First-principles data

Crystal & Space group & Theory & Computed bandgap energy [eV] \\
\hline
CsNbI4Cl2 & I-4m2 & HSEsol & 1.1 \\